Calculated properties

LDA run on TeSe2 (space group C2) (remark: doubtful: it relaxed to a cell whose proportions differ from the given one's by over 8%) finished: calculated minimum direct band gap = 0.046 eV